When Ge substituting for In (site 2 of 2) in In3Al2GaAs3Sb3 (Cm) (11.1% Ge) is calculated with r2SCAN, the average DOS within approximately ±0.4 eV of the Fermi level is 0.108 states/eV per atom.
We ran GFN1-xTB (tight binding) on a neutral V$_{\mathrm{Nb}}$ center in NbSe$_2$ (P6$_3$/mmc, no. 194) (24-site supercell) and found that its average DOS within approximately ±0.4 eV of the Fermi level is 1.062 states/eV per atom.
When a neutral V$_{\mathrm{Al}}$ center in Ti$_2$AlN$_3$ (P-1, no. 2) (36-site supercell) is calculated with PBE, the average DOS within approximately ±0.4 eV of the Fermi level is 0.247 states/eV per atom.
We ran PBE on Nb2W3Mo2 (Fmm2) and found that its average DOS within approximately ±0.4 eV of the Fermi level is 0.585 states/eV per atom.
We ran PW91 on Ni$_2$TiAl (Fm-3m, no. 225) and found that its average DOS within approximately ±0.4 eV of the Fermi level is 0.765 states/eV per atom.
When a neutral V$_{\mathrm{Mo}}$ center (site 2 of 2) in MoP (P6$_3$/mmc, no. 194) (32-site supercell) is calculated with LAK, the average DOS within approximately ±0.4 eV of the Fermi level is 0.387 states/eV per atom.
When LiTi$_2$O$_4$ (I4$_1$/amd, no. 141) is calculated with LDA, the average DOS within approximately ±0.4 eV of the Fermi level is 0.357 states/eV per atom.
When a neutral V$_{\mathrm{Th}}$ center in ThRu$_2$B$_2$ (Fddd, no. 70) (30-site supercell) is calculated with PBEsol, the average DOS within approximately ±0.4 eV of the Fermi level is 0.383 states/eV per atom.
We ran PBEsol on a neutral Cu$_{\mathrm{Al}}$ center (site 3 of 4) in CuAl$_7$ (C2/m, no. 12) (32-site supercell) and found that its average DOS within approximately ±0.4 eV of the Fermi level is 0.371 states/eV per atom.
When NbWSi$_4$ (P2$_1$/m, no. 11) is calculated with LDA (VWN), the average DOS within approximately ±0.4 eV of the Fermi level is 0.260 states/eV per atom.
We ran PBE on TiN (I4/mmm) (under +3% of biaxial strain in the (001) plane) and found that its average DOS within approximately ±0.4 eV of the Fermi level is 0.458 states/eV per atom.
We ran PBE on a N$_{\mathrm{Ge}}$ center in Si$_4$GeC$_3$ (P-43m, no. 215) (substitution level 1/4) and found that its average DOS within approximately ±0.4 eV of the Fermi level is 0.051 states/eV per atom.
When a neutral V$_{\mathrm{Cu}}$ center in AgCuAl (P3m1, no. 156) (27-site supercell) is calculated with optB88-vdW (remark: doubtful: the k-mesh, or the interpolation on it, may be too coarse), the average DOS within approximately ±0.4 eV of the Fermi level is 0.314 states/eV per atom.
When a neutral H$_{\mathrm{i}}$ center in fcc Ti (36-site supercell) is calculated with rev-vdW-DF2, the average DOS within approximately ±0.4 eV of the Fermi level is 1.593 states/eV per atom.
When Si2CGe (Pmc21) is calculated with vdW-DF-cx, the average DOS within approximately ±0.4 eV of the Fermi level is 0.091 states/eV per atom.
When a Bi$_{\mathrm{Te}}$ center (site 3 of 3) in TaMoSTe$_3$ (P3m1, no. 156) (x_Bi = 16.7%) is calculated with LDA (remark: doubtful: the average over energy may be far from the value at the Fermi level itself, and can even change the other way), the average DOS within approximately ±0.4 eV of the Fermi level is 0.627 states/eV per atom.